| Compound | Space group | Functional | Remark | Highest-frequency Γ mode without LO–TO splitting [1/cm] |
|---|---|---|---|---|
| BaMgF2Cl2 | Cm | PET-MAD-S 1.6 (machine-learned potential) | without LO-TO splitting | 500 |